Simulation summary

Q: What does r2SCAN give for CsKH2S2 (Pm)?
A: The ΔHf is -0.9 eV per atom.